First-principles data

DFT-r2SCAN gives LaNiRuB2 (space group I-4m2, tetragonal) a 450 nm reflectance of 45 %, a 550 nm reflectance of 51 %, a 633 nm reflectance of 50 % and a 650 nm reflectance of 49 %.
DFT-r2SCAN gives LaSc2P3 (space group P-3m1, trigonal) a 450 nm reflectance of 38 %, a 550 nm reflectance of 39 %, a 633 nm reflectance of 38 % and a 650 nm reflectance of 38 %.
DFT-r2SCAN predicts that IrPtGe4 (space group I4_1/amd, tetragonal) has a 450 nm reflectance of 49 %, a 550 nm reflectance of 52 %, a 633 nm reflectance of 59 % and a 650 nm reflectance of 61 %.
DFT-r2SCAN gives Zr2NiAl2 (space group C2/c, monoclinic) a 450 nm reflectance of 47 %, a 550 nm reflectance of 45 %, a 633 nm reflectance of 48 % and a 650 nm reflectance of 49 %.
DFT-r2SCAN predicts that LaRu2Ga2 (space group I4/mmm) has a 450 nm reflectance of 59 %, a 550 nm reflectance of 61 %, a 633 nm reflectance of 62 % and a 650 nm reflectance of 61 %.
DFT-r2SCAN gives ScRuCu2 (space group P4/mmm, tetragonal) a 450 nm reflectance of 59 %, a 550 nm reflectance of 62 %, a 633 nm reflectance of 59 % and a 650 nm reflectance of 59 %.
DFT-r2SCAN predicts that YPtP (space group P6_3/mmc, hexagonal) has a 450 nm reflectance of 34 %, a 550 nm reflectance of 34 %, a 633 nm reflectance of 39 % and a 650 nm reflectance of 41 %.
DFT-r2SCAN predicts that HfZr2IrAu2Al3 (space group Amm2, orthorhombic) has a 450 nm reflectance of 47 %, a 550 nm reflectance of 49 %, a 633 nm reflectance of 49 % and a 650 nm reflectance of 49 %.
DFT-r2SCAN predicts that HfZrFeIr (space group F-43m, cubic) has a 450 nm reflectance of 50 %, a 550 nm reflectance of 47 %, a 633 nm reflectance of 50 % and a 650 nm reflectance of 51 %.
DFT-r2SCAN gives ScHfAl2 (space group P4/mmm, tetragonal) a 450 nm reflectance of 49 %, a 550 nm reflectance of 53 %, a 633 nm reflectance of 52 % and a 650 nm reflectance of 52 %.
DFT-r2SCAN predicts that SrAu11Ge (space group C2/m) has a 450 nm reflectance of 51 %, a 550 nm reflectance of 63 %, a 633 nm reflectance of 68 % and a 650 nm reflectance of 69 %.
DFT-r2SCAN gives CaAgSi (space group Imm2, orthorhombic) a 450 nm reflectance of 51 %, a 550 nm reflectance of 46 %, a 633 nm reflectance of 42 % and a 650 nm reflectance of 42 %.
DFT-r2SCAN gives La4Mg3Rh2 (space group P2/m, monoclinic) a 450 nm reflectance of 49 %, a 550 nm reflectance of 55 %, a 633 nm reflectance of 58 % and a 650 nm reflectance of 57 %.
DFT-r2SCAN predicts that La3Pd4Ga2 (space group C2/m, monoclinic) has a 450 nm reflectance of 42 %, a 550 nm reflectance of 49 %, a 633 nm reflectance of 57 % and a 650 nm reflectance of 59 %.
DFT-r2SCAN gives Au2PdIn (space group F-43m, cubic) a 450 nm reflectance of 33 %, a 550 nm reflectance of 52 %, a 633 nm reflectance of 80 % and a 650 nm reflectance of 87 %.
DFT-r2SCAN predicts that La3Pt4In2Ge2 (space group P-3m1) has a 450 nm reflectance of 41 %, a 550 nm reflectance of 51 %, a 633 nm reflectance of 54 % and a 650 nm reflectance of 55 %.
DFT-r2SCAN gives MoPd6Pt2 (space group C2/m, monoclinic) a 450 nm reflectance of 72 %, a 550 nm reflectance of 73 %, a 633 nm reflectance of 73 % and a 650 nm reflectance of 73 %.
DFT-r2SCAN gives MnCrN2 (space group I-42d, tetragonal) a 450 nm reflectance of 47 %, a 550 nm reflectance of 50 %, a 633 nm reflectance of 47 % and a 650 nm reflectance of 46 %.
r2SCAN+rVV10 gives Y2SnSe (space group R-3m, rhombohedral) a 450 nm reflectance of 37 %, a 550 nm reflectance of 40 %, a 633 nm reflectance of 40 % and a 650 nm reflectance of 39 %.
DFT-r2SCAN gives Y2MgZn2 (space group Cmmm) a 450 nm reflectance of 51 %, a 550 nm reflectance of 54 %, a 633 nm reflectance of 59 % and a 650 nm reflectance of 60 %.
DFT-r2SCAN gives FeCoRh2 (space group P4/mmm) a 450 nm reflectance of 60 %, a 550 nm reflectance of 56 %, a 633 nm reflectance of 57 % and a 650 nm reflectance of 57 %.
DFT-r2SCAN predicts that Hf2ZrGaN (space group Cmcm, orthorhombic) has a 450 nm reflectance of 45 %, a 550 nm reflectance of 47 %, a 633 nm reflectance of 49 % and a 650 nm reflectance of 49 %.
DFT-r2SCAN gives La4Ir2Sn3Ge2 (space group C2/m, monoclinic) a 450 nm reflectance of 45 %, a 550 nm reflectance of 47 %, a 633 nm reflectance of 49 % and a 650 nm reflectance of 49 %.
DFT-r2SCAN gives MgPdGa4 (space group Cmcm, orthorhombic) a 450 nm reflectance of 74 %, a 550 nm reflectance of 74 %, a 633 nm reflectance of 72 % and a 650 nm reflectance of 71 %.
DFT-r2SCAN gives Ni9Ga2Al (space group P4/mmm) a 450 nm reflectance of 61 %, a 550 nm reflectance of 67 %, a 633 nm reflectance of 68 % and a 650 nm reflectance of 69 %.
DFT-r2SCAN predicts that Co2Rh4GaAl (space group P4/mmm, tetragonal) has a 450 nm reflectance of 56 %, a 550 nm reflectance of 56 %, a 633 nm reflectance of 57 % and a 650 nm reflectance of 57 %.
DFT-r2SCAN gives SrPtIn3 (space group I4mm, tetragonal) a 450 nm reflectance of 47 %, a 550 nm reflectance of 58 %, a 633 nm reflectance of 69 % and a 650 nm reflectance of 69 %.
DFT-r2SCAN gives FeNi2Cu (space group P4/mmm, tetragonal) a 450 nm reflectance of 63 %, a 550 nm reflectance of 65 %, a 633 nm reflectance of 62 % and a 650 nm reflectance of 62 %.
DFT-r2SCAN predicts that LaMgIn2 (space group Fm-3m, cubic) has a 450 nm reflectance of 59 %, a 550 nm reflectance of 61 %, a 633 nm reflectance of 65 % and a 650 nm reflectance of 67 %.
DFT-r2SCAN predicts that SrRhGa4 (space group Pmma, orthorhombic) has a 450 nm reflectance of 60 %, a 550 nm reflectance of 59 %, a 633 nm reflectance of 59 % and a 650 nm reflectance of 59 %.
DFT-r2SCAN gives NbWMo (space group P3m1, trigonal) a 450 nm reflectance of 60 %, a 550 nm reflectance of 57 %, a 633 nm reflectance of 60 % and a 650 nm reflectance of 60 %.
DFT-r2SCAN predicts that TiNbGe (space group P-62m, hexagonal) has a 450 nm reflectance of 41 %, a 550 nm reflectance of 62 %, a 633 nm reflectance of 63 % and a 650 nm reflectance of 63 %.